| formula | symmetry | method | calculated least direct gap [eV] | calculated band gap with spin-orbit coupling [eV] |
|---|---|---|---|---|
| GeSiS4 | I-4 | HSE06 hybrid DFT | 3.79 | 3.47 |